Computed values

Compound  Space group  Case  Method  Remark  Result  measured
WO3  No. 221  Ga-on-W substitution (Ga_W), on 1 of 8 sublattice sites  r2SCAN  -  a-axis lattice constant 3.804 Å; avg. dopant–NN distance (6 neighbors) 1.944 Å; volume change per atom 0.580 %  -
Ag3Cu (1 0 0) surface  No. 129  7.1 Å thick film  PBEsol  -  density of electronic states g(E) within roughly 0.2 eV on either side of the Fermi level 0.299 states/eV per atom  -
YSO  No. 64  -  r2SCAN  -  orientationally averaged effective hole mass (harmonic average) 0.605 m_e  -
MgZn3SeTe3 (0 1 0) surface  No. 8  10.7 Å thick film  PET-OMAD-S (machine-learned potential)  -  γ_surf 0.27 J/m²  -
W5Si3  C2/c  -  r²SCAN+SOC  -  density of electronic states g(E) within roughly 0.4 eV on either side of the Fermi level 0.554 states/eV per atom  -
Na4SnSe4 (0 0 1) surface  No. 114  7.3 Å thick film  WC  -  conduction band minimum below the vacuum level 4.00 eV  -
TiRh2Al8  Immm  neutral Al vacancy (next to 7 Al, 3 Rh and 1 Ti), 33-atom cell, from the pure elements  PBEsol  -  formation energy E_f 2.19 eV  -
Y5Ru4Ga (1 1 0) surface  No. 123  9.6 Å thick film  WC  doubtful: it includes the strain energy of another functional's geometry  γ_surf 1.67 J/m²  -
LaScNi2Sn2  No. 164  -  r²SCAN+SOC  -  calculated bandgap energy 0.00 eV  -
YAg2In  -  (110) surface slab, ≈10-Å-thick layer  HSE06  -  density of electronic states g(E) within roughly 0.2 eV on either side of the Fermi level 0.432 states/eV per atom  -
La2Au6Al (11-20) surface  No. 164  12.5 Å thick film  PBEsol  -  γ_surf 1.01 J/m²  -
V5O12  No. 1  Ti-on-vanadium substitution (Ti_V) (site 5 of 5), x_Ti = 10%  PBEsol+DMFT  -  maximum long-time d-shell magnetic moment in the paramagnetic phase 0.870 Bohr magnetons; maximum equal-time d-shell moment 1.622 Bohr magnetons  -
Mg2Ga2Al3 (1 0 0) surface  No. 12  9.4 Å thick film  r2SCAN  -  density of electronic states g(E) within roughly 0.2 eV on either side of the Fermi level 0.235 states/eV per atom  -
K3TiTa2O9  No. 164  neutral O self-interstitial (O_i), periodic cell with 30 atoms  AM05  -  density of electronic states g(E) within roughly 0.4 eV on either side of the Fermi level 0.254 states/eV per atom  -
chalcopyrite CuGaS2  -  Cd-on-Ga substitution (Cd_Ga), on 1 of 8 sublattice sites  AM05  -  calculated widest DOS gap near the Fermi level EF 0.899 eV; calculated energy separation between the highest filled and lowest empty states 0.000 eV  undoped CuGaS2 (chalcopyrite, I-42d): band gap 2.5 eV (298 K)
ScHfCu (1 1 0) surface  No. 107  4.4 Å thick film  PBEsol  -  γ_surf 1.54 J/m²  -
wurtzite-stannite Ag2HgSnSe4  -  In-on-Ag substitution (In_Ag), on 1 of 8 sublattice sites  r²SCAN+D3(BJ)  doubtful  substitution energy E_sub -0.08 eV  -
HgTeO3  No. 2  Ga-on-Hg substitution (Ga_Hg) (5-fold site), on 1 of 8 sublattice sites  SOGGA  -  calculated widest DOS gap near the Fermi level EF 1.357 eV; calculated energy separation between the highest filled and lowest empty states 0.017 eV  -
AgCuAl3  No. 107  -  EAM (force field)  without LO-TO splitting  maximum zone-center phonon frequency (no LO-TO splitting) 273 cm^-1  -
HfIr2Zn  No. 225  -  vdW-DF3-opt2  doubtful  density of electronic states g(E) within roughly 0.4 eV on either side of the Fermi level 0.189 states/eV per atom  -
Ba2PdSn3  No. 69  neutral Pd monovacancy (V_Pd), periodic cell with 24 atoms  MS-B86bl  -  density of electronic states g(E) within roughly 0.4 eV on either side of the Fermi level 0.570 states/eV per atom  -
Na3SbCo2O6  C2/m  (010) surface, 4.5 Å film  BLYP  -  maximum spin magnetic moment on a single atom 2.457 Bohr magnetons  -
CoNi7  No. 187  -  r²SCAN+rVV10  -  density of electronic states g(E) within roughly 0.4 eV on either side of the Fermi level 1.340 states/eV per atom; spin polarisation in the vicinity of the Fermi level -78.93 %; maximum spin magnetic moment on a single atom 2.057 Bohr magnetons  -
Hf2CSe (11-20) surface  No. 160  10.1 Å thick film  HSE03  -  calculated bandgap energy 0.00 eV  -
thortveitite-type Sc2Ge2O7  -  As-on-Ge substitution (As_Ge), on 1 of 8 sublattice sites  r2SCAN  -  total spin magnetic moment of the cell 1 Bohr magnetons; maximum spin magnetic moment on a single atom 0.209 Bohr magnetons  -
IrRh5Pt4  P4/mmm  -  PBEsol+SOC  -  density of electronic states g(E) within roughly 0.4 eV on either side of the Fermi level 1.434 states/eV per atom  -
Zn5SSe2Te2 (0 1 0) surface  No. 8  4.1 Å thick film  PBEsol  -  VBM depth below vacuum 5.64 eV  -
Ca2Au3Zn6  No. 157  neutral Zn monovacancy (V_Zn) (7-fold site), periodic cell with 33 atoms  PBEsol  -  density of electronic states g(E) within roughly 0.4 eV on either side of the Fermi level 0.412 states/eV per atom  -
TaWMoCo9  R3m  Zr substituting for Ta, 1 in 4  PBEsol  -  substitution energy E_sub 0.31 eV  -
Ca2HfO4  No. 55  -  HSE06  -  calculated widest DOS gap near the Fermi level EF 5.466 eV; calculated energy separation between the highest filled and lowest empty states 5.466 eV  -
6H-BaFeO3  -  Br-on-Fe substitution (Br_Fe) (site 2 of 2), on 1 of 6 sublattice sites  PBEsol  -  density of electronic states g(E) within roughly 0.4 eV on either side of the Fermi level 0.271 states/eV per atom; spin polarisation in the vicinity of the Fermi level -59.23 %; total spin magnetic moment of the cell 16.06 Bohr magnetons; maximum spin magnetic moment on a single atom 3.346 Bohr magnetons  -
Sr3Ca5  No. 65  -  r²SCAN+rVV10  -  formation energy from the elements 0.01 eV per atom  -